Task: estimate the HSE12 result for NbMn2Ga (Fm-3m) (spins alternating (110) planes).
Answer: magnetic moment per atom 0.00 Bohr magnetons per atom

Q: What does PBEsol give for TaTi3C3 (Cmcm)?
A: The mean atomic volume is 11.4 Å³/atom.